{"formula": "SiO2 on 4H-SiC(11-20)", "case": "interstitial C (charge -1; spin moment 1 μB; 4.5 Å into the amorphous SiO2 from the interface; nearest its centre are C at 0.0 Å, O at 1.4 Å and Si at 1.8 Å) in a stack", "xc": "PBEsol on HSE06 geometries", "remark": "atoms' shifts narrowly missed their lab check; one small model of the interface", "defect-induced initial-state O 1s core-level shift for one atom 3.9 Å from the defect center [eV]": -0.17, "defect-induced initial-state O 1s core-level shift for one atom 4.0 Å from the defect center [eV]": -0.26, "defect-induced initial-state Si 2p core-level shift for one atom 4.1 Å from the defect center [eV]": -0.71}
{"formula": "Si monomer on Cu(100)", "xc": "transition-state theory on r2SCAN+rVV10", "remark": "this method missed its lab check on barriers", "jump rate per path along the easiest diffusion direction at 25 °C [s⁻¹]": 0.00054, "jump rate per path along the easiest diffusion direction at 100 °C [s⁻¹]": 0.94, "jump rate per path along the easiest diffusion direction at 250 °C [s⁻¹]": 4700, "jump rate per path along the easiest diffusion direction at 400 °C [s⁻¹]": 520000}
{"formula": "the aqueous cleavage of the Sc-O bond of Sc(OH)2(H2O)-OSc(OH)2(H2O) (a cluster model of Sc2O3) by HF", "case": "3 further explicit waters, etchant at 1 mol/L, a path on which the metal first binds the new group", "xc": "LC-ωPBE-D3(BJ)/SMD//B3LYP-D4", "remark": "this method missed its lab check; includes the metal's uptake of water; the metal may hold too few waters; forms with a further bridge, which can be much lower, were left out", "G_rel of the product complex (25 °C, reference: infinitely separated reactants) [kJ/mol]": -88.0}
{"formula": "3C-SiC", "sg": "F-43m", "case": "Ni on Si's site, net spin 0 μB at charge +2 and 1 μB at charge +1", "xc": "r²SCAN", "remark": "such energies were too low in their lab check", "vertical luminescence energy for conduction-band electron capture, initial defect charge +2 [eV]": 1.50, "vertical absorption energy for exciting a valence band electron to the defect at charge +2 [eV]": 0.22}
{"formula": "fluorine-functionalized amorphous SiO2 at a coverage of 4.1 F/nm²", "case": "reaction RuO4 → RuO4* (with its Ru=O added across a bond of the surface's Si, which opens), A = 1.45 nm² per cell", "xc": "ωB97M-V//r2SCAN+rVV10", "remark": "r2SCAN+rVV10 missed its lab check on barriers; a higher saddle may lie on the way; an unconfirmed saddle; its electronic state is in doubt; one patch of a glass that a learned potential made; the slab has a lower form", "activation energy from the adsorbed state [eV]": 1.19, "apparent barrier (transition state vs. separated reactants) [eV]": 0.69}
{"formula": "reaction Mo(N(CH3)2)4* → Mo(N(CH3)2)3* + N(CH3)2* on Mo(321)", "xc": "optB88-vdW//rev-vdW-DF2", "remark": "this method puts whole depositions too far uphill", "ΔE_rxn (species adsorbed separately) [eV]": -2.20}
{"formula": "amorphous InGaZnO4 (cooled at 270 K/ps)", "case": "O atom (bonded to 2 In and 2 Ga; 2.81 Å from the defect) at interstitial H (charge +1; as a hydroxyl; nearest metals Zn at 2.5 Å, In at 2.8 Å, In at 2.8 Å, Ga at 3.0 Å and In at 3.1 Å)", "xc": "HSE06 on r2SCAN geometries", "remark": "such values missed their lab check; a learned potential made the glass", "¹⁷O NMR quadrupolar coupling parameter C_Q [MHz]": 3.54}
{"formula": "interstitial H2 molecule in amorphous In-Ga-Zn oxide (In:Ga:Zn = 2:3:1)", "case": "E_F at the CBM, relative to H2 gas", "xc": "HSE", "remark": "a learned potential made the glass; not checked against measurements", "standard deviation of the formation energy of intact H2 over void-adjacent sites in charge state 0 [eV]": 0.15}